Formula  Space group  Method  Remark  Energy relative to the wurtzite structure [meV/atom]
ZnO  P42/mnm, tetragonal  rigid-ion Morse (force field)  doubtful: it includes the strain energy of another functional's geometry  30.28